Mg$_{2}$NbN$_{3}$ (Cmc2$_{1}$, #36)
functional: HSE06
calculated bandgap: 3.80 eV